1. ordered PtS0.75Se0.75Te0.5 in P1: r2SCAN+D3(BJ)+SOC density of states N(E) averaged over approximately EF ± 0.4 eV 0.281 states/eV per atom
2. HfTi2VSi8 in P1, neutral missing Si atom (next to 2 Hf, 2 Si and 4 Ti), 36-atom simulation cell: HSE12 density of states N(E) averaged over approximately EF ± 0.4 eV 0.226 states/eV per atom
3. hexagonal zirconium monoxide, Mg-on-Zr substitution (6-fold site), 1 out of 18: HSE density of states N(E) averaged over approximately EF ± 0.4 eV 0.148 states/eV per atom
4. Au2Pd3Sn2 in C2/m: GGA-PBEsol density of states N(E) averaged over approximately EF ± 0.4 eV 0.352 states/eV per atom